We ran r2SCAN on trigonal ZnScRbBr6 (space group P312) and found that its V/N is 34.7 A^3/atom.
When M-fergusonite lutetium niobate (+0.8% axial strain in the [100] direction) is calculated with MACE-MPA-0+D3(BJ) (machine-learned potential), the energy relative to the unstrained structure is 0.426 meV per atom and the stress along the uniaxial loading direction (positive for tension) is 1.395 GPa.
We ran HSE06 on hexagonal Al2CuIr (space group P-6m2) (fixed NiCuAl2 cell) and found that its lowest zone-center optical phonon frequency (negative if imaginary) is 94.40 cm^-1.
We ran PBEsol on tetragonal MgKRbGeO4 (space group I-4) and found that its incompressibility is 57 GPa.
When TaWSe3Te (space group P3m1) is calculated with r2SCAN+D3(BJ), the lattice parameter a is 3.427 Å, the length of lattice vector c is 13.29 Å, the ρ_calc is 8.961 g/cm^3 and the mean NN distance is 2.594 Å.
When tetragonal RuCs2ClBr5 (space group I4mm) is calculated with PET-OMat-S (machine-learned potential), the ΔEf is -1.21 eV atom⁻¹.
We ran HSE06 on orthorhombic ZnIrCa (space group Imma) and found that its V/N is 18.1 A^3/atom.
When unstrained NiSi (Pnma) is measured, the band gap is 0 eV (metallic, no gap). We ran HSE06 on NiSi (space group Imma) (on the lattice of NiAl) and found that its theoretical band gap is 0.00 eV.
We ran Stillinger-Weber (force field) on CdZn3SeTe3 (space group Amm2) and found that its V/N is 28.2 A^3/atom.
When monoclinic AsP5 (space group Cm) is calculated with r2SCAN+D3(BJ), the theoretical band gap is 0.39 eV.
When trigonal Zr2S (space group P-3m1) is calculated with optPBE-vdW, the V/N is 20.5 A^3/atom.
When TaCrC (space group P3m1) (-0.75% biaxial strain in the (11-20) plane) is calculated with PBEsol, the lowest zone-center optical phonon frequency (negative if imaginary) is 202.6 cm^-1.